[RPBE on r2SCAN+rVV10 geometries] a shorted capacitor of wurtzite Al0.67Sc0.33N (0001) between Mo(110) electrodes, 8 cation planes thick, ordered alloy with zigzag chains of the rarer cation, bcc Mo strained to fit the film, single domain, with Y in place of all the outermost cations at its top interface, polarized toward the top interface (remark: not checked against measurements; an interface reacted): top-interface n-type SBH change from its stoichiometric value = 0.26 eV
[r2SCAN+rVV10] short-circuited Mo(110)/HfO₂(001)/Mo(110) capacitor with a polar Pca2_1 film, 8 cation planes thick, bcc Mo strained to fit the film, abrupt single-domain model, polarization counted from cubic fluorite, with 1/2 O added for each outermost cation at its top interface, polarized away from the top interface (remark: not checked against measurements): top-interface n-type SBH change from its stoichiometric value = -0.17 eV
[RPBE on r2SCAN+rVV10 geometries] short-circuited W(110)/ZrO₂(001)/W(110) capacitor with a polar Pca2_1 film, 8 cation planes thick, bcc W strained to fit the film, abrupt single-domain model, polarization counted from cubic fluorite, with 1/2 O added for each outermost cation at its top interface, polarized toward the top interface (remark: not checked against measurements): top-interface n-type SBH change from its stoichiometric value = -0.62 eV
[LDA on r2SCAN+rVV10 geometries] FE Hf₀.₅Zr₀.₅O₂(111) (Pca2_1) between (111)-oriented iridium plates with no voltage across them, 6 cation planes thick, ordered alloy, fcc Ir strained to fit the film, abrupt single-domain model, polarization counted from cubic fluorite, with 1/2 H added for each outermost cation at its top interface, polarized toward the top interface (remark: not checked against measurements): top-interface n-type SBH change from its stoichiometric value = -0.25 eV
[RPBE on r2SCAN+rVV10 geometries] a shorted capacitor of polar (Pca21) HfO2 (001) between Ti-ended TiN(111) electrodes, 8 cation planes thick, rock-salt TiN strained to fit the film, abrupt single-domain model, polarization counted from cubic fluorite, with 1 O added for each outermost cation at its top interface, polarized toward the top interface (remark: not checked against measurements): top-interface n-type SBH change from its stoichiometric value = -0.38 eV
[LDA on r2SCAN+rVV10 geometries] short-circuited W(110)/HfO₂(001)/W(110) capacitor with a polar Pca2_1 film, 8 cation planes thick, bcc W strained to fit the film, abrupt single-domain model, polarization counted from cubic fluorite, with 1/2 N added for each outermost cation at its top interface, polarized toward the top interface (remark: not checked against measurements): top-interface n-type SBH change from its stoichiometric value = -0.32 eV
[RPBE on r2SCAN+rVV10 geometries] ferroelectric Pca2_1 Hf₀.₅Zr₀.₅O₂(001) film sandwiched between Ti-terminated TiN(111) electrodes under short-circuit conditions, 8 cation planes thick, ordered alloy, rock-salt TiN strained to fit the film, abrupt single-domain model, polarization counted from cubic fluorite, with Nb in place of all the outermost cations and 1/2 O added for each outermost cation at its top interface, polarized toward the top interface (remark: not checked against measurements; the reference film became distorted at an interface): top-interface n-type SBH change from its stoichiometric value = 0.87 eV
[RPBE on r2SCAN+rVV10 geometries] ferroelectric Pca2_1 Hf₀.₅Zr₀.₅O₂(001) film sandwiched between O-terminated IrO₂(100) electrodes under short-circuit conditions, 8 cation planes thick, ordered alloy, rutile IrO2 strained to fit the film, abrupt single-domain model, polarization counted from cubic fluorite, with 1 O added for each outermost cation at its top interface, polarized away from the top interface (remark: not checked against measurements; the film became distorted at an interface; the reference film became distorted at an interface): top-interface n-type SBH change from its stoichiometric value = 0.26 eV
[PBEsol on r2SCAN+rVV10 geometries] short-circuited W(110)/Hf₀.₅Zr₀.₅O₂(001)/W(110) capacitor with a polar Pca2_1 film, 8 ML (cation planes), ordered, bcc W strained in-plane to the film, sharp interfaces, single domain, cubic-fluorite reference for P, top-interface terminal cations all swapped for V with 1/2 extra O each, P away from the top interface (remark: not checked against measurements; sensitive to spin): top-interface n-type SBH change from its stoichiometric value = 0.44 eV
[TASK on r2SCAN+rVV10 geometries] a shorted capacitor of wurtzite Al0.67Sc0.33N (0001) between Ti-ended TiN(111) electrodes, 8 cation planes thick, ordered alloy with zigzag chains of the rarer cation, rock-salt TiN strained to fit the film, single domain, with Si in place of all the outermost cations at its top interface, polarized away from the top interface (remark: not checked against measurements; the electrode is strained by up to 5.6%; an interface reacted; carriers spilled into the film in r2SCAN+rVV10, so barriers and fields reflect a pinned band edge, not the interface): top-interface n-type SBH change from its stoichiometric value = -1.31 eV
[LDA on r2SCAN+rVV10 geometries] short-circuited RuAl(110)/Hf₀.₅Zr₀.₅O₂(001)/RuAl(110) capacitor with a ferroelectric Pca2_1 film, 8 cation planes thick, ordered alloy, CsCl-type RuAl strained to fit the film, abrupt single-domain model, polarization counted from cubic fluorite, with 1/2 O removed and 1/2 F added for each outermost cation at its top interface, polarized away from the top interface (remark: not checked against measurements): top-interface n-type SBH change from its stoichiometric value = -0.10 eV
[PBEsol on r2SCAN+rVV10 geometries] a shorted capacitor of polar (Pca21) Hf0.5Zr0.5O2 (001) between Si-ended CoSi2(001) electrodes, 8 cation planes thick, ordered alloy, fluorite-type CoSi2 strained to fit the film, abrupt single-domain model, polarization counted from cubic fluorite, with 1/2 O removed for each outermost cation at its top interface, polarized toward the top interface (remark: not checked against measurements; the electrode is strained by up to 5.1%): top-interface n-type SBH change from its stoichiometric value = -0.17 eV